BeAlO2(OH) in R3m by DFT-HSE06 -> theoretical band gap E_g 8.38 eV